First-principles data

Calculations on the (Ga_{Hf}–N_{O}) defect complex in ordered Hf0.5Zr0.5O2 (space group No. 7) (polar orthorhombic phase, Hf and Zr in alternate (001) planes, charge +3, spin 1/2, on the O site with 1 Hf and 2 Zr at a mean 2.11 Å, about C1 symmetry, nucleus: O with 1 N at 1.30 Å, 1 Zr at 2.20 Å and 1 Hf at 2.42 Å, 1.3 Å from the atom with the most spin) with HSE06 hybrid DFT yield an isotropic ¹⁷O hyperfine coupling a of -29.3 MHz, an axial ¹⁷O hyperfine coupling b (A∥ = a + 2b) of -46.8 MHz, a quadrupole coupling eQVzz/h of ¹⁷O of -11.4 MHz, a field-gradient asymmetry η of 0.50, a net spin on the atom (in its Voronoi cell) of 0.258 electrons and a net s spin on the atom (in its PAW sphere) of 0.005 electrons.

With DD-PBE0 on HSE06 geometries, we obtain for the (F_{O}–Y_{Al}) defect complex in α-alumina (space group No. 167) (charge 0, spin 1/2, about C1 symmetry, nucleus: O with 3 Al at 1.77 to 1.91 Å and 1 Y at 2.22 Å, 2.22 Å from the atom with the most spin) (remark: this charge is never the stable one) an isotropic ¹⁷O hyperfine coupling a of -57.5 MHz, an axial ¹⁷O hyperfine coupling b (A∥ = a + 2b) of -8.00 MHz, a quadrupole coupling eQVzz/h of ¹⁷O of 2.71 MHz and a net spin on the atom (in its Voronoi cell) of 0.070 electrons.

Calculations on the (Al_{Hf}–W_{Hf}) defect complex in baddeleyite-type hafnium oxide (charge -2, spin 3/2, about C1 symmetry, nucleus: O with 2 Hf at 2.04 to 2.13 Å and 1 W at 2.16 Å, 2.16 Å from the atom with the most spin) with r²SCAN on HSE06 geometries (remark: in a test radical the isotropic part was over 25% off the all-electron value) yield an isotropic ¹⁷O hyperfine coupling a of -0.50 MHz and an axial ¹⁷O hyperfine coupling b (A∥ = a + 2b) of 0.97 MHz.

With HSE06 hybrid DFT, we obtain for the (F_{O}–F_{O}) defect complex in monoclinic zirconia (space group No. 14) (charge +1, spin 1/2, on the O site with 3 Zr at a mean 2.09 Å and the O site with 3 Zr at a mean 2.09 Å, about C1 symmetry, nucleus: O with 4 Zr at 2.16 to 2.26 Å, 3.91 Å from the atom with the most spin) an isotropic ¹⁷O hyperfine coupling a of -0.93 MHz, an axial ¹⁷O hyperfine coupling b (A∥ = a + 2b) of -2.57 MHz, a quadrupole coupling eQVzz/h of ¹⁷O of -0.57 MHz, a field-gradient asymmetry η of 0.40, a net spin on the atom (in its Voronoi cell) of 0.027 electrons and a net p spin on the atom (in its PAW sphere) of 0.009 electrons.